Calculated properties

Formula  Symmetry  Case  Functional  Remark  Highest-frequency Γ mode without LO–TO splitting [cm⁻¹]
tetragonal PbSr3S4  No. 123  lattice parameters set to BaSr3S4 values  DFT (LDA)  without LO-TO splitting  233
monoclinic AlGa3TiO8  No. 8  at p = 10 GPa  DFT (r2SCAN)  without LO-TO splitting  864
orthorhombic Mg2GaSi  No. 38  [100] axis strained uniaxially by -2.25%  hybrid DFT (HSE06)  without LO-TO splitting  345
ZnTiN2  I-42d  -  PET-OMat-S (machine-learned potential)  without LO-TO splitting  741
rhombohedral WB2  No. 166  -  MACE-MPA-0 (machine-learned potential)  without LO-TO splitting  869
rhombohedral Ga3AlBP5  No. 160  [11-20] axis strained uniaxially by -1.5%  hybrid DFT (HSE06)  without LO-TO splitting  727
KRhSe2  R3m  +3% biaxial strain in the (0001) plane  PET-OMAD-S (machine-learned potential)  without LO-TO splitting  226
CdMgSSe  R3m  -  DFT (r2SCAN)  without LO-TO splitting  365
trigonal CMn2  No. 164  lattice parameters set to CV2 values  DFT-PBEsol  without LO-TO splitting  565
monoclinic Ag2CuSiSSe3  No. 8  -  DFT (r2SCAN)  without LO-TO splitting  462
tetragonal ZrVSb  No. 139  -  PET-MAD-S 1.6 (machine-learned potential)  without LO-TO splitting  263
Heusler MnIr2Al  -  -  vdW-DF2  without LO-TO splitting  270
tetragonal CrPd4  No. 87  -  MACE-MPA-0 (machine-learned potential)  not the ground state; without LO-TO splitting  185
tetragonal TiPd2Sb  No. 123  -  hybrid DFT (HSE06)  without LO-TO splitting  244
MgLa2  Cmcm  +1% biaxial strain in the (001) plane  SevenNet-l3i5 (machine-learned potential)  without LO-TO splitting  165
B20 RuGe  P213  -1% uniaxial strain along [111]  DFT (r2SCAN)  without LO-TO splitting  304
orthorhombic TiRh2  No. 65  -  PET-OMat-S (machine-learned potential)  without LO-TO splitting  262
tetragonal MgLaNS  No. 123  -  DFT (LDA)  without LO-TO splitting  305
L12 CrPt3  No. 221  -  hybrid DFT (HSE06)  without LO-TO splitting  215
CaNi2AgZn2  P-3m1  -  DFT (r2SCAN)  without LO-TO splitting  224
CdHgS2  I-42d  +1.5% biaxial strain in the (100) plane, other dimensions held  DFT-PBEsol  without LO-TO splitting  271
monoclinic ZrPtS4  No. 8  -  HSE06+D3(BJ)  without LO-TO splitting  387
RuTaO4  I41md  -  SevenNet-l3i5 (machine-learned potential)  without LO-TO splitting  780
tetragonal ScAg2Ga2  No. 139  -  PET-MAD-S 1.6 (machine-learned potential)  without LO-TO splitting  280